First-principles data

Crystal	Space group	System	Theory	Result
Fe3Rh2Ga	Immm	double counting: fixed, kelvin: 600	r2SCAN+DMFT at 600 K with a fixed double counting, paramagnetic	DMFT-calculated electronic gap of the paramagnet 0.0 eV; maximum persistent local magnetic moment along one axis in the paramagnetic state (DMFT) 2.68 Bohr magnetons; largest equal-time local moment along one axis in DMFT 2.88 Bohr magnetons
yttrium manganese tin boride YMn3SnB	P6/mmm	double counting: fixed, kelvin: 600	r2SCAN+DMFT at 600 K with a fixed double counting, paramagnetic	DMFT-calculated electronic gap of the paramagnet 0.0 eV
NaAcCrTcO6	Cm	double counting: following, kelvin: 600	r2SCAN+DMFT at 600 K, paramagnetic	DMFT-calculated electronic gap of the paramagnet 0.0 eV; maximum persistent local magnetic moment along one axis in the paramagnetic state (DMFT) 2.66 Bohr magnetons; largest equal-time local moment along one axis in DMFT 2.88 Bohr magnetons
YCo2Al	Pmma	double counting: fixed, kelvin: 600	r2SCAN+DMFT at 600 K with a fixed double counting, paramagnetic	DMFT-calculated electronic gap of the paramagnet 0.0 eV
vanadium monoxide	Pmmn	double counting: following, kelvin: 600	r2SCAN+DMFT at 600 K, paramagnetic	DMFT-calculated electronic gap of the paramagnet 2.5 eV; maximum persistent local magnetic moment along one axis in the paramagnetic state (DMFT) 2.86 Bohr magnetons; largest equal-time local moment along one axis in DMFT 2.94 Bohr magnetons
PbVO<sub>3</sub>	P4mm	double counting: following, kelvin: 1200	PBEsol+DMFT at 1200 K, paramagnetic	DMFT-calculated electronic gap of the paramagnet 0.4 eV; maximum persistent local magnetic moment along one axis in the paramagnetic state (DMFT) 1.00 Bohr magnetons; largest equal-time local moment along one axis in DMFT 1.58 Bohr magnetons
YMnB<sub>2</sub>	Pnma	j: 0.95, double counting: fixed, kelvin: 600	r2SCAN+DMFT at 600 K with J = 0.95 eV and a fixed double counting, paramagnetic	DMFT-calculated electronic gap of the paramagnet 0.0 eV; largest equal-time local moment along one axis in DMFT 2.80 Bohr magnetons
half-Heusler TiFeSb	-	double counting: fixed, kelvin: 600	r2SCAN+DMFT at 600 K with a fixed double counting, paramagnetic	DMFT-calculated electronic gap of the paramagnet 0.0 eV; maximum persistent local magnetic moment along one axis in the paramagnetic state (DMFT) 1.03 Bohr magnetons
Co<sub>2</sub>HfGe	Fm-3m	double counting: fixed, kelvin: 600	r2SCAN+DMFT at 600 K with a fixed double counting, paramagnetic	DMFT-calculated electronic gap of the paramagnet 0.0 eV
Cu3Au-type Ni<sub>3</sub>Pt	-	double counting: fixed, kelvin: 600	r2SCAN+DMFT at 600 K with a fixed double counting, paramagnetic	DMFT-calculated electronic gap of the paramagnet 0.0 eV
LaNi<sub>4</sub>Ru	Cmmm	double counting: fixed, kelvin: 600	r2SCAN+DMFT at 600 K with a fixed double counting, paramagnetic	DMFT-calculated electronic gap of the paramagnet 0.0 eV
CaLu2Rh2GeSi2	Cmcm	double counting: fixed, kelvin: 600	r2SCAN+DMFT at 600 K with a fixed double counting, paramagnetic	DMFT-calculated electronic gap of the paramagnet 0.0 eV; DMFT mass enhancement 1/Z 1.04; Sommerfeld parameter γ per f.u. in dynamical mean-field theory (DMFT) 8.9 mJ/(mol K²); maximum persistent local magnetic moment along one axis in the paramagnetic state (DMFT) 0.01 Bohr magnetons; largest equal-time local moment along one axis in DMFT 1.14 Bohr magnetons